TaIrCuIn [F-43m]; optPBE-vdW; formation energy -0.16 eV/atom
VLaSrO4 [Cmcm, No. 63]; OFR2 (remark: doubtful: it includes the strain energy of another functional's geometry); formation energy -3.06 eV/atom
AlGa3N2As2 [P3m1, No. 156]; HSE06; formation energy -0.27 eV/atom
Cd5SrSe6 [C2/m, No. 12]; PBEsol; formation energy -0.73 eV/atom
CdSb2 [Pa-3]; PET-MAD-S 1.6 (machine-learned potential); formation energy 0.15 eV/atom
Al2B3P4As [R3m]; PBEsol; formation energy -0.19 eV/atom
ZnGeTe [P3m1, No. 156]; r2SCAN+rVV10; formation energy 0.10 eV/atom
CdTi4C2As [P-6m2, No. 187]; r2SCAN+rVV10 (remark: doubtful: it includes the strain energy of another functional's geometry); formation energy -0.84 eV/atom
B2 RuV [Pm-3m, No. 221], initial space group P4/mmm; PBEsol; formation energy -0.22 eV/atom
ZrSn3Se6Te2 [P3m1]; MS-PBEl (remark: doubtful: it includes the strain energy of another functional's geometry); formation energy -0.49 eV/atom
PtTiSi [P6_3mc, No. 186]; PBEsol; formation energy -0.99 eV/atom
C22H12S4 [P-1, No. 2]; PBEsol+D3(BJ) (remark: doubtful: it includes the strain energy of another functional's geometry); formation energy 0.06 eV/atom